Calculated properties

Ti2VC3 [I4/mmm], N substituting for C (next to 5 Ti and 1 V), 16.7% N / r²SCAN / unit cell dimension a: 3.002 Å / c lattice constant: 12.78 Å / average bond length at the dopant site (6 nearest neighbors): 2.136 Å / atomic volume change ΔΩ/Ω0: -1.022 %